Calculated properties

[r²SCAN] half-Heusler ZrCoAs: one-dimensional rms displacement of Zr atoms at 298 K = 0.059 Å, one-dimensional rms displacement of Co atoms at 298 K = 0.064 Å, one-dimensional rms displacement of As atoms at 298 K = 0.062 Å
[r2SCAN+U] Sr2FePdO6 (R-3): one-dimensional rms displacement of Sr atoms at 298 K = 0.088 Å, one-dimensional rms displacement of Fe atoms at 298 K = 0.067 Å, one-dimensional rms displacement of Pd atoms at 298 K = 0.058 Å, one-dimensional rms displacement of O atoms at 298 K = 0.102 Å
[r2SCAN+rVV10] Ca3Cu2O4Br2 (I4/mmm): one-dimensional rms displacement of Ca atoms at 298 K = 0.089 Å, one-dimensional rms displacement of Cu atoms at 298 K = 0.076 Å, one-dimensional rms displacement of O atoms at 298 K = 0.092 Å, one-dimensional rms displacement of Br atoms at 298 K = 0.106 Å
[r²SCAN] ScNiSn (Pnma): one-dimensional rms displacement of Sc atoms at 298 K = 0.093 Å, one-dimensional rms displacement of Ni atoms at 298 K = 0.097 Å, one-dimensional rms displacement of Sn atoms at 298 K = 0.086 Å
[r2SCAN+rVV10] Ca3Te2Se (Immm): one-dimensional rms displacement of Ca atoms at 298 K = 0.106 Å, one-dimensional rms displacement of Te atoms at 298 K = 0.095 Å, one-dimensional rms displacement of Se atoms at 298 K = 0.099 Å
[r2SCAN+rVV10] Ba2PtSe (R-3m): one-dimensional rms displacement of Ba atoms at 298 K = 0.111 Å, one-dimensional rms displacement of Pt atoms at 298 K = 0.125 Å, one-dimensional rms displacement of Se atoms at 298 K = 0.111 Å
[r²SCAN] Al3CrS6 (R3): one-dimensional rms displacement of Al atoms at 298 K = 0.084 Å, one-dimensional rms displacement of Cr atoms at 298 K = 0.072 Å, one-dimensional rms displacement of S atoms at 298 K = 0.077 Å
[r²SCAN] CaSiP2 (P4_12_12): one-dimensional rms displacement of Ca atoms at 298 K = 0.109 Å, one-dimensional rms displacement of Si atoms at 298 K = 0.083 Å, one-dimensional rms displacement of P atoms at 298 K = 0.093 Å
[r2SCAN+rVV10] TlHg5Cl11 (C2/m): one-dimensional rms displacement of Tl atoms at 298 K = 0.258 Å, one-dimensional rms displacement of Hg atoms at 298 K = 0.170 Å, one-dimensional rms displacement of Cl atoms at 298 K = 0.171 Å
[r²SCAN] ordered Hg0.2Cd0.8O (C2/m): one-dimensional rms displacement of Hg atoms at 298 K = 0.087 Å, one-dimensional rms displacement of Cd atoms at 298 K = 0.084 Å, one-dimensional rms displacement of O atoms at 298 K = 0.102 Å
[r2SCAN+rVV10] Ho2CdS4 (Fd-3m): one-dimensional rms displacement of Ho atoms at 298 K = 0.099 Å, one-dimensional rms displacement of Cd atoms at 298 K = 0.108 Å, one-dimensional rms displacement of S atoms at 298 K = 0.099 Å
[r²SCAN] KYbSiS4 (P2_1): one-dimensional rms displacement of K atoms at 298 K = 0.171 Å, one-dimensional rms displacement of Yb atoms at 298 K = 0.105 Å, one-dimensional rms displacement of Si atoms at 298 K = 0.102 Å, one-dimensional rms displacement of S atoms at 298 K = 0.116 Å
[r²SCAN] LiCuF4 (P2_1/c): one-dimensional rms displacement of Li atoms at 298 K = 0.178 Å, one-dimensional rms displacement of Cu atoms at 298 K = 0.094 Å, one-dimensional rms displacement of F atoms at 298 K = 0.123 Å
[r²SCAN] Ni2Ga3 (P-3m1): one-dimensional rms displacement of Ni atoms at 298 K = 0.072 Å, one-dimensional rms displacement of Ga atoms at 298 K = 0.080 Å
[r²SCAN] Sc4GeTe3 (Cmmm): one-dimensional rms displacement of Sc atoms at 298 K = 0.099 Å, one-dimensional rms displacement of Ge atoms at 298 K = 0.086 Å, one-dimensional rms displacement of Te atoms at 298 K = 0.088 Å
[r²SCAN] MnCu4Sn (F-43m): one-dimensional rms displacement of Mn atoms at 298 K = 0.102 Å, one-dimensional rms displacement of Cu atoms at 298 K = 0.095 Å, one-dimensional rms displacement of Sn atoms at 298 K = 0.086 Å
[r²SCAN] MgCd3O4 (Pmmm): one-dimensional rms displacement of Mg atoms at 298 K = 0.098 Å, one-dimensional rms displacement of Cd atoms at 298 K = 0.074 Å, one-dimensional rms displacement of O atoms at 298 K = 0.092 Å
[r²SCAN] O3-NaScO2: one-dimensional rms displacement of Na atoms at 298 K = 0.094 Å, one-dimensional rms displacement of Sc atoms at 298 K = 0.063 Å, one-dimensional rms displacement of O atoms at 298 K = 0.070 Å
[r2SCAN+rVV10] SrLaAgTe2Se (Cmcm): one-dimensional rms displacement of Ag atoms at 298 K = 0.128 Å, one-dimensional rms displacement of Sr atoms at 298 K = 0.124 Å, one-dimensional rms displacement of La atoms at 298 K = 0.096 Å, one-dimensional rms displacement of Te atoms at 298 K = 0.104 Å, one-dimensional rms displacement of Se atoms at 298 K = 0.100 Å
[r²SCAN] skutterudite Sn3Ir2Se3: one-dimensional rms displacement of Sn atoms at 298 K = 0.076 Å, one-dimensional rms displacement of Ir atoms at 298 K = 0.060 Å, one-dimensional rms displacement of Se atoms at 298 K = 0.071 Å
[r²SCAN] Mn3InC (Pm-3m): one-dimensional rms displacement of Mn atoms at 298 K = 0.076 Å, one-dimensional rms displacement of In atoms at 298 K = 0.076 Å, one-dimensional rms displacement of C atoms at 298 K = 0.072 Å
[r²SCAN] zirconium disilicide (Pnma): one-dimensional rms displacement of Zr atoms at 298 K = 0.059 Å, one-dimensional rms displacement of Si atoms at 298 K = 0.072 Å
[r2SCAN+rVV10] bismuth triselenide (P-3m1): one-dimensional rms displacement of Bi atoms at 298 K = 0.112 Å, one-dimensional rms displacement of Se atoms at 298 K = 0.106 Å
[r²SCAN] TiMnIrSn (F-43m): one-dimensional rms displacement of Ti atoms at 298 K = 0.077 Å, one-dimensional rms displacement of Mn atoms at 298 K = 0.100 Å, one-dimensional rms displacement of Ir atoms at 298 K = 0.091 Å, one-dimensional rms displacement of Sn atoms at 298 K = 0.087 Å
[r²SCAN] Ta5W3 (P4/mmm): one-dimensional rms displacement of Ta atoms at 298 K = 0.059 Å, one-dimensional rms displacement of W atoms at 298 K = 0.057 Å
[r²SCAN] Sr3Cu2Fe2O5Se2 (I4/mmm): one-dimensional rms displacement of Sr atoms at 298 K = 0.093 Å, one-dimensional rms displacement of Cu atoms at 298 K = 0.137 Å, one-dimensional rms displacement of Fe atoms at 298 K = 0.072 Å, one-dimensional rms displacement of O atoms at 298 K = 0.098 Å, one-dimensional rms displacement of Se atoms at 298 K = 0.092 Å
[r²SCAN] Ni4Ir (I4/m): one-dimensional rms displacement of Ni atoms at 298 K = 0.066 Å, one-dimensional rms displacement of Ir atoms at 298 K = 0.058 Å
[r²SCAN] calcia (P6_3/mmc): one-dimensional rms displacement of Ca atoms at 298 K = 0.071 Å, one-dimensional rms displacement of O atoms at 298 K = 0.078 Å
[r2SCAN+U] Ba3NiSb2O9 (P63/mmc): one-dimensional rms displacement of Ba atoms at 298 K = 0.085 Å, one-dimensional rms displacement of Ni atoms at 298 K = 0.069 Å, one-dimensional rms displacement of Sb atoms at 298 K = 0.060 Å, one-dimensional rms displacement of O atoms at 298 K = 0.097 Å
[r2SCAN+rVV10] ReO2F3 (P21/c): one-dimensional rms displacement of Re atoms at 298 K = 0.112 Å, one-dimensional rms displacement of O atoms at 298 K = 0.145 Å, one-dimensional rms displacement of F atoms at 298 K = 0.140 Å
[r2SCAN+U] Ba2CoB6O12 (R-3): one-dimensional rms displacement of Ba atoms at 298 K = 0.092 Å, one-dimensional rms displacement of Co atoms at 298 K = 0.084 Å, one-dimensional rms displacement of B atoms at 298 K = 0.090 Å, one-dimensional rms displacement of O atoms at 298 K = 0.105 Å
[r²SCAN] Sc3S (Cmcm): one-dimensional rms displacement of Sc atoms at 298 K = 0.083 Å, one-dimensional rms displacement of S atoms at 298 K = 0.087 Å